Computed values

* H interstitial in an amorphous In-Si mixed oxide (In:Si = 14:1 by moles of metal), average of O sites with first-shell composition In2Si1: DFT-r2SCAN (remark: a learned potential made the glass; not checked against measurements) E − ⟨E⟩ over O sites at q = +1 0.35 eV
* interstitial hydrogen in amorphous indium hafnium zinc oxide (In:Hf:Zn = 3:1:2), average of O sites with first-shell composition In3Hf1: DFT-r2SCAN (remark: a learned potential made the glass; not checked against measurements) E − ⟨E⟩ over O sites at q = +1 0.21 eV